DFT results

formula, system, functional, displacement of Au from the lattice site [Å]
alpha-GaN, "Au substituting for Ga, charge -2", r2SCAN, 0.40